DFT results

According to r²SCAN+rVV10, a free-standing GeO2(001) thin film (rutile, P42/mnm, 10 cation layers) (nothing adsorbed on either face) (remark: this method missed its lab check) has a cation layer 1–2 spacing change vs. bulk (layer 1 at surface, avg. of both sides) of -26.9 %, a cation layer 2–3 spacing change vs. bulk (layer 1 at surface, avg. of both sides) of 17.7 %, a cation layer 3–4 spacing change vs. bulk (layer 1 at surface, avg. of both sides) of -9.2 %, a cation layer 4–5 spacing change vs. bulk (layer 1 at surface, avg. of both sides) of 6.4 % and a cation layer 5–6 spacing change vs. bulk (layer 1 at surface, avg. of both sides) of -5.3 %. At the r²SCAN level, an O atom (bonded to 2 In, 1 Ga and 1 Zn; 3.74 Å from the defect) at an O vacancy (charge +2; the missing O was bonded to 1 In, 1 Ga and 1 Zn; nearest metals In at 2.1 Å, Ga at 2.3 Å, Zn at 2.4 Å, In at 3.0 Å and In at 3.4 Å) in amorphous InGaZnO4 (remark: not checked against measurements; a learned potential made the glass; without the cell's charged background, about 0.2 eV higher per unit of positive charge; with the core hole its sign may differ) shows an initial-state O 1s core-level binding energy shift relative to the O average in the defect-free film of 0.64 eV and a change in the atom's initial-state O 1s binding energy on introducing the defect of 0.16 eV. According to optB88-vdW//rev-vdW-DF2, SiCl2I2* dissociation to SiCl2I* and I* on Mo/Si-terminated t-MoSi2(110) (remark: not checked against measurements) has an energy of reaction with all species adsorbed separately of -0.57 eV. At the HSE level, nitrogen-site germanium in AlN (charge +1, spin 1, about Cs symmetry, nucleus: N with 4 Al at 1.86 to 1.90 Å, 3.05 Å from the atom with the most spin, mean of 2 alike) shows a net p-electron spin within the atom's projector augmented-wave sphere of 0.057 electrons.